First-principles data

Compound & Symmetry & Case & Theory & Result \\
\hline
Ba$_2$TaSnO$_6$ & P4/mmm, tetragonal & - & r²SCAN & density of states within about 0.4 eV of the Fermi level 0.152 states/eV per atom \\
Sb2SeTe2 & - & sheet, two layers, turned 180°, Se over Te & HSE06@PBE & theoretical band gap 0.68 eV \\